r2SCAN+rVV10 run on Sc3CoAl5 (space group Amm2), neutral Al vacancy (6-fold site), 36-atom cell finished: electronic DOS in a window of about ±0.4 eV centered on the Fermi energy = 0.596 states/eV per atom